Computed values

DFT (r2SCAN) run on ordered Hf0.5Zr0.5O2 [Pc, no. 7], C dopant on an O site complexed with an Y dopant on a Hf site, polar orthorhombic phase, Hf and Zr in alternate (001) planes, charge -1, at a 4-fold site of O, C1 symmetry, local vibrational mode: the only one, an asymmetric Zr-C-Hf stretch finished: kinetic energy distribution (KED) fraction for the C atom in the defect = 0.82
DFT (r2SCAN) run on cubic InP [F-43m, no. 216], Be dopant on an In site complexed with an O dopant on a P site, charge 0, C3v symmetry, local vibrational mode: the 3rd highest of 8 (remark: less sure, as it changed much with one k-point; may lie within the host's longitudinal optical band) finished: kinetic energy distribution (KED) fraction for the Be atom in the defect = 0.54, squared amplitude of the normalized mass-weighted eigenvector on a P atom 2.17 Å from the defect Be, largest of 3 such values = 0.11, mode KE fraction on one P at 2.17 Å from defect Be (2nd highest of 3 values) = 0.10, 3rd largest fractional contribution to the mode kinetic energy among the 3 P neighbors 2.17 Å away from the Be of the defect = 0.10, displacement angle θ relative to ⟨111⟩ (defect Be) = 0 °
DFT (r2SCAN) run on 4H-SiC, P dopant on a Si site complexed with a Si monovacancy, 4H polytype, charge -2, C1 but nearly Cs symmetry, local vibrational mode: the 2nd highest of 3 found about its light atoms, mostly of atoms other than the defect's P, in a phonon gap finished: mode KE fraction on one C (1.86 Å from defect P) = 0.39, mode KE fraction on one C (1.85 Å from defect P) = 0.21, mode KE fraction on one C (1.84 Å from defect P) = 0.11, kinetic energy distribution (KED) fraction for the P atom in the defect = 0.03
DFT (r2SCAN) run on cubic BAs [F-43m], C on As's site next to C on As's site, charge 0, Cs symmetry, local vibrational mode: the 10th highest of 12 found about its light atoms, in a phonon gap (remark: the structure may be metastable in r2SCAN; further local modes may be missing) finished: fractional contribution to the mode's kinetic energy from the defect carbon atom whose nearest boron neighbour is further away = 0.34, mode KE fraction on one B (1.63 Å from defect C) = 0.23, kinetic energy fraction of the mode localized on the larger contributor of the 2 B neighbors at 1.62 Å from the defect C = 0.13, mode KE fraction on one B at 1.62 Å from defect C (lower of 2 values) = 0.09, modal KE fraction on the defect C with the smaller d_min(C–B) = 0.04, angle of the motion from a ⟨110⟩ direction for the defect's C with the longer distance to its nearest B = 20 °
DFT (r2SCAN) run on wurtzite AlN [P63mc], interstitial N, charge -1, Cs symmetry, local vibrational mode: the only one, an asymmetric N-N-Al stretch finished: kinetic energy distribution (KED) fraction for the N atom in the defect = 0.54, fraction of the mode's kinetic energy on one N atom 1.51 Å from the defect N atom = 0.36, modal KE fraction (Al neighbour, 1.75 Å from defect N) = 0.06, vibration angle of the defect's N atom with respect to the c-axis = 63 °
DFT (r2SCAN) run on wurtzite GaN [P63mc], Ca on Ga's site next to interstitial F, charge -2, Cs symmetry, local vibrational mode: the 2nd highest of 8 found about its light atoms, mostly of atoms other than the defect's F (remark: further local modes may be missing) finished: modal KE fraction (N neighbour, 2.40 Å from defect F) = 0.28, KE(N)/KE(mode) for N at 2.33 Å from defect F (higher ratio of 2 such atoms) = 0.27, KE(N)/KE(mode) for N at 2.33 Å from defect F (lower ratio of 2 such atoms) = 0.26, kinetic energy distribution (KED) fraction for the F atom in the defect = 0.06
DFT (r2SCAN) run on wurtzite ZnO [P63mc, no. 186], Al dopant on a Zn site complexed with a Cu dopant on a Zn site, charge +1, Cs symmetry, local vibrational mode: the 2nd highest of 7 finished: kinetic energy distribution (KED) fraction for the Al atom in the defect = 0.39, KE(O)/KE(mode) for O at 1.79 Å from defect Al (higher ratio of 2 such atoms) = 0.28, KE(O)/KE(mode) for O at 1.79 Å from defect Al (lower ratio of 2 such atoms) = 0.26, vibration angle of the defect's Al atom with respect to the c-axis = 90 °
DFT (r2SCAN) run on molybdenite (MoS2) [P63/mmc, no. 194], O dopant on a S site, 2H polytype, at the measured lattice, charge 0, C3v symmetry, local vibrational mode: the 2nd highest of 3, 2-fold degenerate (remark: may lie within the host's longitudinal optical band) finished: kinetic energy distribution (KED) fraction for the O atom in the defect = 0.86, squared amplitude of the normalized mass-weighted eigenvector on a Mo atom 2.06 Å from the defect O, largest of 3 such values = 0.04, mode KE fraction on one Mo at 2.06 Å from defect O (2nd highest of 3 values) = 0.04, 3rd largest fractional contribution to the mode kinetic energy among the 3 Mo neighbors 2.06 Å away from the O of the defect = 0.04
DFT (r2SCAN) run on α-Al2O3, C dopant on an Al site complexed with a La dopant on an Al site, charge -1, C1 symmetry, local vibrational mode: the highest of 2 finished: kinetic energy distribution (KED) fraction for the C atom in the defect = 0.56, modal KE fraction (O neighbour, 1.35 Å from defect C) = 0.22, modal KE fraction (O neighbour, 1.36 Å from defect C) = 0.18, vibration angle of the defect's C atom with respect to the c-axis = 55 °
DFT (r2SCAN) run on 3C-GaP, Mg dopant on a Ga site complexed with an O dopant on a P site, charge 0, C3v symmetry, local vibrational mode: the highest of 2, shared by the defect's Mg and O (remark: the cell may be too small; may lie within the host's longitudinal optical band) finished: kinetic energy distribution (KED) fraction for the O atom in the defect = 0.53, kinetic energy distribution (KED) fraction for the Mg atom in the defect = 0.18, displacement angle θ relative to ⟨111⟩ (defect O) = 0 °
DFT (r2SCAN) run on A-type La2O3, C dopant on a La site, charge +1, at a 4-fold site of O, 4-fold site of O and a 4-fold site of O, C1 symmetry, local vibrational mode: the 5th highest of 6, mostly of atoms other than the defect's C (remark: the structure may be metastable in r2SCAN) finished: KE(O)/KE(mode) for O at 1.30 Å from defect C (higher ratio of 2 such atoms) = 0.36, KE(O)/KE(mode) for O at 1.30 Å from defect C (lower ratio of 2 such atoms) = 0.32, modal KE fraction (O neighbour, 1.31 Å from defect C) = 0.25, kinetic energy distribution (KED) fraction for the C atom in the defect = 0.07
DFT (r2SCAN) run on diamond-cubic Ge [Fd-3m], B on Ge's site next to interstitial Li, at the measured lattice, charge 0, C3v symmetry, local vibrational mode: the 2nd highest of 4, 2-fold degenerate (remark: may depend on the cell's size and k-points) finished: kinetic energy distribution (KED) fraction for the B atom in the defect = 0.93, squared amplitude of the normalized mass-weighted eigenvector on a Ge atom 2.20 Å from the defect B, largest of 3 such values = 0.02, mode KE fraction on one Ge at 2.20 Å from defect B (2nd highest of 3 values) = 0.02, 3rd largest fractional contribution to the mode kinetic energy among the 3 Ge neighbors 2.20 Å away from the B of the defect = 0.02
DFT (r2SCAN) run on cubic Y2O3 [Ia-3], Hf on Y's site next to N on O's site, charge -1, C1 symmetry, local vibrational mode: the only one, mainly a stretch of Hf-N finished: kinetic energy distribution (KED) fraction for the N atom in the defect = 0.76, modal KE fraction (O neighbour, 2.86 Å from defect N) = 0.03, displacement angle θ relative to ⟨111⟩ (defect N) = 17 °
DFT (r2SCAN) run on c-In2O3, Si dopant on an In site complexed with a native O interstitial, charge +1, C1 symmetry, local vibrational mode: the highest of 5 found about its light atoms, mainly a stretch of O-O finished: kinetic energy distribution (KED) fraction for the O atom in the defect = 0.59, fraction of the mode's kinetic energy on one O atom 1.47 Å from the defect O atom = 0.34, kinetic energy distribution (KED) fraction for the Si atom in the defect = 0.06, displacement angle θ relative to ⟨111⟩ (defect O) = 5 °
DFT (r2SCAN) run on zinc-blende GaAs [F-43m, no. 216], S dopant on an As site complexed with a Si dopant on a Ga site, charge 0, C3v symmetry, local vibrational mode: the 3rd highest of 3 (remark: may lie within the host's longitudinal optical band) finished: kinetic energy distribution (KED) fraction for the Si atom in the defect = 0.47, highest single-atom kinetic energy fraction of the mode among 3 As neighbors at 2.44 Å from the defect Si atom = 0.10, mode kinetic energy fraction on As at 2.44 Å from the defect Si atom (2nd highest value among 3 such neighbors) = 0.09, KE(As)/KE(mode) for As at 2.44 Å from defect Si (3rd highest ratio of 3 such atoms) = 0.08, displacement angle θ relative to ⟨111⟩ (defect Si) = 2 °
DFT (r2SCAN) run on 2H-WSe2 [P63/mmc], Re on W's site next to interstitial H, 2H polytype, at the measured lattice, charge 0, C2v symmetry, local vibrational mode: the highest of 3, an asymmetric W-H-W stretch finished: kinetic energy distribution (KED) fraction for the H atom in the defect = 0.99, vibration angle of the defect's H atom with respect to the c-axis = 90 °
DFT (r2SCAN) run on alpha-quartz GeO2 [P3121, no. 152], O monovacancy complexed with the H interstitial, charge -1, C2 symmetry, local vibrational mode: the highest of 4, mainly a stretch of O-H (remark: the structure may be metastable in r2SCAN) finished: kinetic energy distribution (KED) fraction for the H atom in the defect = 0.94, modal KE fraction (O neighbour, 0.97 Å from defect H) = 0.06, vibration angle of the defect's H atom with respect to the c-axis = 90 °
DFT (r2SCAN) run on zinc-blende ZnTe, Al dopant on a Zn site complexed with a Zn monovacancy, charge -1, Cs symmetry, local vibrational mode: the 2nd highest of 3 finished: kinetic energy distribution (KED) fraction for the Al atom in the defect = 0.88, mode KE fraction on one Te (2.66 Å from defect Al) = 0.05, kinetic energy fraction of the mode localized on the larger contributor of the 2 Te neighbors at 2.67 Å from the defect Al = 0.02, mode KE fraction on one Te at 2.67 Å from defect Al (lower of 2 values) = 0.02, displacement angle θ relative to ⟨100⟩ (defect Al) = 22 °
DFT (r2SCAN) run on o-HfO2 [Pca21, no. 29], N dopant on an O site complexed with a Sc dopant on a Hf site, charge +1, at a 3-fold site of O, C1 symmetry, local vibrational mode: the only one, mainly a stretch of O-N finished: kinetic energy distribution (KED) fraction for the N atom in the defect = 0.54, modal KE fraction (O neighbour, 1.41 Å from defect N) = 0.45
DFT (r2SCAN) run on MgO [Fm-3m], B on Mg's site next to B on Mg's site, charge +2, Ci symmetry, local vibrational mode: the 3rd highest of 8, shared by the defect's B and B finished: mode kinetic energy fraction on the second of the defect's two B atoms = 0.38, fraction of the mode's kinetic energy on one of the two B atoms of the defect = 0.36, KE(O)/KE(mode) for O at 1.41 Å from defect B (higher ratio of 2 such atoms) = 0.06, KE(O)/KE(mode) for O at 1.41 Å from defect B (lower ratio of 2 such atoms) = 0.06, KE(O)/KE(mode) for O at 1.42 Å from defect B (higher ratio of 2 such atoms) = 0.05, KE(O)/KE(mode) for O at 1.42 Å from defect B (lower ratio of 2 such atoms) = 0.05
DFT (r2SCAN) run on zinc-blende GaSb [F-43m, no. 216], Sb monovacancy complexed with the H interstitial, charge +2, C3v symmetry, local vibrational mode: the highest of 2, mainly a stretch of Ga-H finished: kinetic energy distribution (KED) fraction for the H atom in the defect = 0.99, displacement angle θ relative to ⟨111⟩ (defect H) = 0 °